{"compound": "clean NiAl(110)", "system": "W atom (bonded to 6 Cl, and to 2 Ni and 2 Al of the surface) of intact adsorbed WCl6, coverage 1.08 per nm²", "method": "RPBE ΔSCF on r²SCAN+rVV10 geometries", "remark": "its lab check passed, but had no case like this; partly dissociated, with a bond stretched by over 18%; may be in another magnetic state; its calibration, in a metal, may not carry over; at best metastable, as a reacted form is lower; less sure for a transition metal in a compound", "core-level W 4f7/2 binding energy (from the Fermi level, calibrated to one measured line) [eV]": 32.57}
{"compound": "bare C54-TiSi2(001)", "system": "W atom (in Cl4W; bonded to 4 Cl, and to 2 Si and 2 Ti of the surface) of reacted WCl5 (split into Cl4W (on Si and Ti) and Cl (on Ti)), coverage 0.64 per nm²", "method": "PBEsol ΔSCF on r²SCAN+rVV10 geometries", "remark": "its lab check passed, but had no case like this; the thin slab distorts; the surface is metastable, as it has a lower form; its calibration, in a metal, may not carry over; other products may be lower; about the mean of a spin-split line; less sure for a transition metal in a compound", "core-level W 4f7/2 binding energy (from the Fermi level, calibrated to one measured line) [eV]": 31.62}
{"compound": "bare W(110)", "system": "surface W atom (bonded to H and 10 W, and to C of the adsorbate; level with the adsorbate-free surface's top heavy atom) beside intact adsorbed benzotriazole, coverage 0.88 per nm²", "method": "RPBE ΔSCF on r²SCAN+rVV10 geometries", "remark": "its lab check passed, but had no case like this", "core-level W 4f7/2 binding energy (from the Fermi level, calibrated to one measured line) [eV]": 31.11, "core-level W 4f7/2 binding-energy shift (relative to the substrate's own line) [eV]": -0.28}
{"compound": "orthorhombic Hf0.5Zr0.5O2 between W(001) electrodes with 6.0 more O per nm²", "system": "W atom (bonded to 2 O at 2.08 to 2.09 Å and 7 W at 2.66 to 3.47 Å; 2.8 Å from the defect's centre; in the electrode's outer plane that the polarization points towards) at F on O's site (2.4 Å into the orthorhombic Hf0.5Zr0.5O2 from the electrode's outer plane that the polarization points towards) in a stack", "method": "PBEsol ΔSCF on r²SCAN geometries", "remark": "atoms' shifts narrowly missed their lab check; one small model of the interface; the stack has a lower, rebuilt form", "core-level W 4f7/2 binding energy (from the Fermi level, calibrated to one measured line) [eV]": 31.49, "core-level W 4f binding-energy shift (relative to the mean line inside the electrode without the defect) [eV]": 0.44, "initial-state part of the W 4f shift (relative to the mean line inside the electrode without the defect) [eV]": 0.70, "final-state (screening) part of the W 4f shift (relative to the mean line inside the electrode without the defect) [eV]": -0.26}
{"compound": "α-cristobalite SiO₂(101) slab with single (Q3) silanols at a coverage of 4.9 nm⁻²", "system": "W atom (in CH3F4W; bonded to 4 F and C, and to O of the surface) of the adsorbed product of the step O-WF5* + AlMe3 → O-WMeF4* + AlMe2F (earlier: WF6 binds at O-H and loses F as HF), coverage 0.61 per nm²", "method": "r²SCAN ΔSCF on r²SCAN+rVV10 geometries", "remark": "its lab check passed, but had no case like this; its calibration, in a metal, may not carry over; the product may have lower forms; less sure, as electrons probably drifted into a level that the hole pulls down; functionals disagree widely; less sure for a transition metal in a compound", "core-level W 4f7/2 binding energy (from the vacuum level of the adsorbate-free surface, calibrated to one measured line) [eV]": 43.07}
{"compound": "GaAs(110) with one OH on each surface Ga atom and one H on each surface As atom", "system": "W atom (in F5W; bonded to 5 F, and to O of the surface) of the adsorbed product of the step O-H* + WF6 → O-WF5* + HF, coverage 0.74 per nm²", "method": "HSE06 ΔSCF on r²SCAN+rVV10 geometries", "remark": "its lab check passed, but had no case like this; the surface is metastable, as it has a lower form; its calibration, in a metal, may not carry over; the product may have lower forms; less sure, as electrons probably drifted into a level that the hole pulls down; functionals disagree widely; less sure for a transition metal in a compound", "core-level W 4f7/2 binding energy (from the vacuum level of the adsorbate-free surface, calibrated to one measured line) [eV]": 41.74}
{"compound": "amorphous HfO₂ with 6.7 OH groups/nm²", "system": "W atom (in Cl5W; bonded to 5 Cl, and to O of the surface) of reacted WCl6 (split into Cl5W (on Hf and O) and Cl (on Hf)), coverage 0.84 per nm²", "method": "PBEsol ΔSCF on r²SCAN+rVV10 geometries", "remark": "its lab check passed, but had no case like this; one small patch, and a learned potential made the glass; its calibration, in a metal, may not carry over; other products may be lower; less sure, as electrons probably drifted into a level that the hole pulls down; functionals disagree widely; less sure for a transition metal in a compound", "core-level W 4f7/2 binding energy (from the vacuum level of the adsorbate-free surface, calibrated to one measured line) [eV]": 40.18}